First-principles data

Ba3Ni3As4 (C2/m) was studied in r2SCAN meta-GGA, where its formation energy equals -0.9 eV atom⁻¹.

Within DFT (PBEsol), Re3WZr2 (P6_3/mmc) is found to have a formation energy of -0.3 eV atom⁻¹.

SnMn6 (C2/m) was studied in r2SCAN meta-GGA, where its formation energy equals 0.0 eV atom⁻¹.

Within r2SCAN+rVV10, GeNb2MoO10 (P-4) is found to have a formation energy of -2.4 eV atom⁻¹.